At the r²SCAN level, MnAu₈ (I4/mmm, No. 139) shows a heat of formation of -0.10 eV atom⁻¹.
At the r²SCAN level, W₃Al (Cmmm, No. 65) shows an electron occupation of the 5d subshell per tungsten atom of 5.0, a centre of gravity of the occupied W 5d states with respect to the Fermi energy of -3.13 eV, an electron occupation of the 3p subshell per aluminum atom of 2.3 and a centre of gravity of the occupied Al 3p states with respect to the Fermi energy of -4.28 eV.